Calculated properties

| crystal | symmetry | method | net moment [μB/atom] |
|---|---|---|---|
| tetragonal Ni2NpPb2 | I4/mmm | PBEsol | 0.00 |